Simulation summary

| compound | symmetry | method | TDDFT mean energy of the F-centre absorption band [eV] | TDDFT transition energy of the lowest F-center sub-band [eV] | F-centre absorption band splitting by time-dependent density functional theory [eV] |
|---|---|---|---|---|---|
| Ba2CaO2I2 | I4/mmm, #139 | TDDFT on the F centre (PBE0, in an embedded cluster) | 2.43 | 2.39 | 0.07 |
| SrMg2F6 (strontium magnesium fluoride) | P-31m, #162 | TDDFT on the F centre (PBE0, in an embedded cluster) | 4.25 | 3.90 | 0.86 |
| Mg2SeS | Pnma, #62 | TDDFT on the F centre (PBE0, in an embedded cluster) | 3.09 | 2.60 | 0.90 |
| Cs2MgBr2Cl2 | I4/mmm, #139 | TDDFT on the F centre (PBE0, in an embedded cluster) | 2.82 | 2.24 | 0.89 |
| cubic antiperovskite lithium oxychloride | - | TDDFT on the F centre (PBE0, in an embedded cluster) | 3.50 | 3.50 | 0.00 |
| K3Mg2Cl7 (potassium magnesium chloride) | I4/mmm, #139 | TDDFT on the F centre (PBE0, in an embedded cluster) | 3.31 | 2.88 | 0.64 |
| rock-salt MgS | Fm-3m | TDDFT on the F centre (PBE0, in an embedded cluster) | 3.28 | 3.28 | 0.00 |
| Mg4Al6O13 (magnesium aluminum oxide) | I-43m, #217 | TDDFT on the F centre (PBE0, in an embedded cluster) | 5.24 | 4.76 | 0.82 |
| K4MgBr6 (potassium magnesium bromide) | R-3c, #167 | TDDFT on the F centre (PBE0, in an embedded cluster) | 2.61 | 2.29 | 0.59 |
| CaF2 (calcium fluoride) | Fm-3m, #225 | TDDFT on the F centre (PBE0, in an embedded cluster) | 3.16 | 3.16 | 0.00 |
| SrCa3O4 (strontium calcium oxide) | Pm-3m, #221 | TDDFT on the F centre (PBE0, in an embedded cluster) | 3.65 | 3.65 | 0.00 |
| Na2O (sodium oxide) | Fm-3m, #225 | TDDFT on the F centre (PBE0, in an embedded cluster) | 3.27 | 3.27 | 0.00 |
| Rb4MgBr6 (rubidium magnesium bromide) | R-3c, #167 | TDDFT on the F centre (PBE0, in an embedded cluster) | 2.43 | 2.07 | 0.66 |
| Rb4CaCl6 | R-3c | TDDFT on the F centre (PBE0, in an embedded cluster) | 2.47 | 2.35 | 0.28 |
| antifluorite Li2S | Fm-3m | TDDFT on the F centre (PBE0, in an embedded cluster) | 2.96 | 2.96 | 0.00 |